| compound | system | functional | remark | result |
|---|---|---|---|---|
| reaction IrCp(CO)2* → Ir(cyclo[CCHCHCHCH])(CO)2* + H* on Ir(100) | - | optB88-vdW//rev-vdW-DF2 | the same calculation in rev-vdW-DF2 missed its lab check; an adsorbate's ring lies on the surface, and has nearly left its metal; it probably has a faster way to split | Ea from the adsorbed reactant 0.77 eV |
| the reaction CCO* → CO* + C* on Rh(100) | - | RPBE//rev-vdW-DF2 | - | Ea from the adsorbed reactant 0.48 eV |
| elementary step Ru(CH2CHCHCH2)(CO)3* → Ru(CO)3* + CH2CHCHCH2* over Ru(0001) in the presence of 7.5 preadsorbed CO species per nm² | 1.59 nm² cell | rev-vdW-DF2 | this method missed its lab check on clean surfaces' barriers; the saddle has no imaginary mode on a rigid slab | Ea from the adsorbed reactant 1.42 eV; saddle-point energy with respect to the gaseous reactant -1.72 eV |
| reaction (CH3)2NNH2* → CH3N(CH2)NH2* + H* on Mo(110) with 1.1 toluene per nm² preadsorbed | 1.75 nm² cell | RPBE//rev-vdW-DF2 | - | Ea from the adsorbed reactant 0.64 eV |